First-principles data

Compound, Space group, Case, Method, Remark, Result
F₇IPb₄, "Cmcm, #63", "point defect I_Pb (q = 0) (8-fold site), 24 atoms/cell", PBEsol, doubtful: the cell's symmetry or starting geometry may have kept it from a lower structure, total spin moment m_s of the cell 3 Bohr magnetons; maximum atom-resolved spin moment 1.462 Bohr magnetons
Sc5In2GaN8, Cm, "neutral In vacancy (site 2 of 2), 32-atom cell", PBE0, doubtful, total spin moment m_s of the cell 3 Bohr magnetons
barium tin titanium oxide Ba₂SnTiO₆, "Fm3̄m, #225", "point defect P_O, 4.17% P doping", PBEsol+SOC, -, total spin moment m_s of the cell 0.999 Bohr magnetons; maximum atom-resolved spin moment 0.309 Bohr magnetons; largest single-atom μ_orb (magnitude) 0.004 Bohr magnetons
molybdenum vanadium selenide Mo₃VSe₈, "P6̄m2, #187", "point defect Vac_Mo (q = 0) (site 1 of 2), 36 atoms/cell", HSE06, doubtful, total spin moment m_s of the cell 6.778 Bohr magnetons
zirconium titanium vanadium nitride ZrTi₂VN₄, "F222, #22", "point defect Vac_Ti (q = 0) (site 2 of 2), 32 atoms/cell", HSE06, doubtful, total spin moment m_s of the cell 1.377 Bohr magnetons; maximum atom-resolved spin moment 2.173 Bohr magnetons
Al₆As₃GaP₄, "R3m, #160", "point defect V_As (q = 0) (site 2 of 3), 42 atoms/cell", r²SCAN, doubtful, total spin moment m_s of the cell 1 Bohr magnetons
silver indium nickel fluoride Ag₂InNiF₈, "P2/m, #10", "point defect V_F (q = 0) (next to 1 In), 24 atoms/cell", HSE06, -, total spin moment m_s of the cell 3 Bohr magnetons; maximum atom-resolved spin moment 1.767 Bohr magnetons
barium hafnium iron oxide Ba₃HfFe₂O₉, "P3̄m1, #164", "point defect V_Fe (q = 0), 30 atoms/cell", PBEsol, -, total spin moment m_s of the cell 9.998 Bohr magnetons; maximum atom-resolved spin moment 2.284 Bohr magnetons
AlAsIn₂P₂, "P3m1, #156", "point defect Ru_In (site 1 of 4), 1 of 16 replaced", r²SCAN, doubtful, total spin moment m_s of the cell 1 Bohr magnetons; maximum atom-resolved spin moment 0.455 Bohr magnetons
CCrN₄Ti₄, "R3m, #160", "point defect Cᵢ (q = 0), 40 atoms/cell", r2SCAN+rVV10, doubtful, total spin moment m_s of the cell 9.532 Bohr magnetons
sodium mercury bromide Na₂HgBr₄, "Cmmm, #65", "point defect V_Na (q = 0), 28 atoms/cell", TM, -, total spin moment m_s of the cell 0.998 Bohr magnetons; maximum atom-resolved spin moment 0.074 Bohr magnetons
AsCaMn₂N, "Cmcm, #63", "point defect Bᵢ (q = 0), 30 atoms/cell", PBEsol, "doubtful: the moment doesn't fit the electron count, so bands are partly filled on this k-mesh", total spin moment m_s of the cell 2.437 Bohr magnetons; maximum atom-resolved spin moment 1.806 Bohr magnetons
Al₃As₂B₃P₄, "P3m1, #156", "point defect V_As (q = 0) (4-fold site), 48 atoms/cell", PBEsol, "doubtful: the moment doesn't fit the electron count, so bands are partly filled on this k-mesh", total spin moment m_s of the cell 0.556 Bohr magnetons; maximum atom-resolved spin moment 0.157 Bohr magnetons
yttrium manganese carbide YMnC₂, "P6₃/mmc, #194", "point defect V_C (q = 0), 32 atoms/cell", HISS, doubtful, total spin moment m_s of the cell 26.86 Bohr magnetons
strontium lanthanum tantalum oxide Sr₂LaTaO₆, "P2₁/c, #14", "point defect V_Sr (q = 0), 40 atoms/cell", MGGAC, -, total spin moment m_s of the cell 0.013 Bohr magnetons; maximum atom-resolved spin moment 0.004 Bohr magnetons
Cu2ZnSnSe4, I-42m, "Zr substituting for Cu, 1 in 10", r2SCAN+D3(BJ)-ATM, "doubtful: the moment doesn't fit the electron count, so bands are partly filled on this k-mesh", total spin moment m_s of the cell 0.559 Bohr magnetons; maximum atom-resolved spin moment 0.222 Bohr magnetons